rhombohedral PbSrF6 in R-3 | r2SCAN0 | computed band gap 7.52 eV